With HSE06, we obtain for Sr2AgMg (Amm2) (remark: doubtful: it relaxed to a cell whose proportions differ from the given one's by over 8%) a N(E) within ~0.2 eV of EF of 0.665 states/eV per atom and an average Fermi velocity of 4.977 10⁵ m/s. With r2SCAN+SOC, we obtain for Sc2Se (I4/mmm) (on the lattice of Sc2Te) a N(E) within ~0.2 eV of EF of 0.882 states/eV per atom.